[HSE12+SOC] CaSnS₃ in Cmcm, #63: calculated min. direct gap = 1.800 eV [experimental value: CaSnS3 (orthorhombic, Pnma): band gap = 1.72 eV (film)]
[DD-r²SCANH] CdAl2O4 in P-42m, on the lattice of CdGa2O4: calculated min. direct gap = 5.225 eV
[hybrid DFT (HSE06)] Sc₂O₂Se in Immm, #71: calculated min. direct gap = 3.821 eV
[SCAN] ScGeSbSe4 in R3m, -0.8% biaxial strain in the (0001) plane: calculated min. direct gap = 0.364 eV